Formula, System, Functional, Remark, "C 1s BE (vs. E_vac of the adsorbate-free surface, one-point calibration to experiment) [eV]"
"Si(100)-(2×1), with one OH and one H on each dimer, and every OH on the same side of the row", "C atom (in C11H24N3Zr; bonded to H, 2 C and Zr; one of 5 alike) of reacted ZrCp(NMe2)3 (turned into C11H24N3Zr (with H from the slab, on O)), coverage 0.85 per nm²", HSE06 ΔSCF on r²SCAN+rVV10 geometries, "its lab check passed, but had no case like this; other products may be lower", 289.60